Calculated properties

Task: estimate the GGA-PBEsol result for HfZrNi2Cu2Al2 (space group P-3m1, #164) ((2,2) superlattice).
Answer: formation enthalpy -0.51 eV per atom

Q: What does optB88-vdW give for TaMoC2 (space group P-6m2, #187) ((3,3) superlattice)?
A: The density of states within about 0.4 eV of the Fermi energy is 0.502 states/eV per atom.